Crystal & Symmetry & Case & Method & Remark & Result \\
\hline
hexagonal Ru & P63/mmc & tungsten as a solute on the (0001) face, unreconstructed vicinal (01-19), alternating A/B steps, avg. terrace width 10.5 Å, substitution site: top-layer Ru at base of close-packed A step (square microfacet), 1 W/8.1 Å of step & DFT-PBEsol & - & magnetic moment of W 0.0 μB \\
wurtzite GaN with substitutional Ca on 18.8% of cations, charge-compensated by N vacancies on 6.25% of the N sublattice & - & σ = 0, monodomain, single SQS configuration, Ga39Ca9N45 & DFT (LDA) & not checked against measurements; the gap is narrow, which makes responses unsure & piezoelectric constant e33 1.16 C/m²; piezoelectric constant e31 -0.50 C/m²; piezoelectric constant e15 -0.35 C/m²; piezoelectric constant e31,f of a clamped film -0.92 C/m² \\
transition state of the gas-phase reaction Hf(CH3O)(MeCp)2(CH3) + cyclo[CH2SiH2CH2SiH2] → Hf(CH2SiH2CH2SiH2OCH3)(MeCp)2(CH3) & - & singlet path; second reactant: a molecular model of a carbosilane ring of two Si; surface modeled: a low-k organosilicate & ωB97X-D3(BJ) & - & Si-O distance (forming bond) 1.83 Å; Si-O Mayer bond order (forming bond) 0.61 \\
interstitial H near the interfaces of the HfO2/SiO2/Si(001) structure & - & 4.8 Å into the amorphous HfO2 from interface 2, the first interface of SiO2 with HfO2, bonded to 1 O at charge +1, bonded to 3 Hf at charge -1, Fermi level at the VBM of Si, against H2 molecules & hybrid DFT (HSE06) & one site in one model; the H stays a proton, with its electrons on the stack's own atoms; not checked against measurements & formation energy (charge 0) 1.78 eV \\